First-principles data

| crystal | symmetry | system | method | result |
|---|---|---|---|---|
| Cs2NiAs2 | P2_1/c, no. 14 | - | r2SCAN | energy of formation -0.34 eV/atom |
| SrCaSc2O5 | P2_1/m, no. 11 | nonmagnetic calculation | r2SCAN | density 4.22 g/cm³; cohesive energy 6.41 eV/atom |
| ordered Cd0.5Zn0.5Sb | P2_1/m, no. 11 | - | r2SCAN | density 5.93 g/cm³; energy above competing phases 46 meV/atom; cohesive energy 1.95 eV/atom; states at Fermi level 0.01 per eV per atom |
| Mn4Cu3Sn | R-3m | - | r2SCAN | density 7.63 g/cm³; energy above competing phases 163 meV/atom; cohesive energy 3.42 eV/atom; states at Fermi level 0.57 per eV per atom |
| Nb2VS4 | Pbcn, no. 60 | - | r²SCAN+rVV10 | volume 17.0 Å³/atom |
| Cu2FeGaS4 | I-42m, no. 121 | - | HSEsol | volume 18.2 Å³/atom |
| Bi3InTe6 | C2/m, no. 12 | - | r²SCAN+rVV10 | volume 34.1 Å³/atom |
| NaCuO | I4/mmm, no. 139 | element: Na | r2SCAN | mean binding energy of the Na 3.31 eV; mean voltage for removing all the Na 3.31 V; swelling with the Na, against the emptied crystal 58.2 %; energy above rivals with all the Na removed 757 meV per atom; energy above rivals once emptied of Na 757 meV per atom |
| ScIn3S6 | I4_1md, no. 109 | - | r²SCAN+rVV10 | energy of formation -1.11 eV/atom |
| HfTaN3 | Ibca | - | r2SCAN | density 11.01 g/cm³; cohesive energy 7.32 eV/atom |
| thallium(I) sulfide | P6_3/mmc, no. 194 | - | r²SCAN+rVV10 | bulk modulus 19 GPa |
| Cs2MnCl7 | I4/mmm, no. 139 | - | HSE06 | volume 32.3 Å³/atom |